According to HSE06, rhombohedral Au₂Ta₃W₃ (space group R32) (superlattice period 1 + 1) has a calculated band gap of 0.00 eV.

According to r2SCAN, tetragonal As₂AuBa₄Cu (space group P4/nmm) (superlattice period 2 + 2) (remark: doubtful) has an electron effective mass m* of 0.17 m_0.

According to PBEsol, tetragonal IrPtRh₆ (space group P4/nmm) (superlattice period 2 + 2) has a density of states N(E) averaged over approximately EF ± 0.4 eV of 1.367 states/eV per atom.

At the r2SCAN level, monoclinic yttrium fluorosulfide (space group C2/m) shows a heat of formation of -3.31 eV per atom.